gallium(III) nitride, Ca(Ga) center, charge 0, spin 1/2, about Cs symmetry, nucleus: Ga with 4 N at 1.93 to 1.96 Å, 1.96 Å from the atom with the most spin, mean of 2 alike
functional: PBEsol on HSE06 geometries
⁶⁹Ga quadrupolar coupling constant C_Q: 13.4 MHz
net spin within the atom's Voronoi cell: -0.002 electrons

beta-Ga2O3 [C2/m], Li on Ga's site next to S on O's site, charge -1, spin 1/2, on the Ga site with 4 O at a mean 1.84 Å and the O site with 3 Ga at a mean 1.91 Å, about Cs symmetry, nucleus: Ga with 4 O at 1.83 to 1.87 Å, 3.29 Å from the atom with the most spin, mean of 2 alike
functional: r2SCAN on HSE06 geometries
remark: this charge is never the stable one
⁶⁹Ga quadrupolar coupling constant C_Q: 17.1 MHz
net spin within the atom's Voronoi cell: 0.001 electrons